We ran PET-OMat-S+D3(BJ) (machine-learned potential) on RbAlS2 (P42/m) and found that its mean atomic volume is 36.8 A^3/atom.

We ran LDA on NbZr2Se3Te2S (Cm) (remark: doubtful: it includes the strain energy of another functional's geometry) and found that its enthalpy of formation is -1.10 eV atom⁻¹.

We ran GGA-PBEsol on Ca2MgPt4Al3 (P-4m2) and found that its computed energy gap is 0.00 eV.

In experiments on MgTe (P63mc), the band gap is 3.49 eV (β, wurtzite, direct). We ran r²SCAN on wurtzite magnesium telluride (P63mc) and found that its computed energy gap is 3.16 eV.

We ran MACE-MPA-0 (machine-learned potential) on TaRuCoGa (P4/nmm) and found that its mean atomic volume is 14.0 A^3/atom.

When MnPt2Al4 (R-3m) is calculated with SevenNet-0 (machine-learned potential), the bulk modulus K is 138 GPa.

We ran GGA-PBEsol on Fe2Co7Pt3 (Cm) and found that its a-axis length is 13.20 Å, its cell parameter along the b axis is 2.616 Å, its c is 8.286 Å, its mass density is 12.88 g/cc, its mean nearest-neighbour distance is 2.447 Å and its lattice angle β of the conventional cell is 90.01 °.

When CoPd (phase not stated) is measured, the ordered moment is 2 μB (for Co, neutron diffraction). When CoPd (Pmma) is calculated with PBEsol+SOC, the N(E) within ~0.2 eV of EF is 1.097 states/eV per atom, the largest single-site spin moment (m_max) is 1.894 μ_B and the maximum magnitude of the site-projected orbital moment is 0.088 μ_B.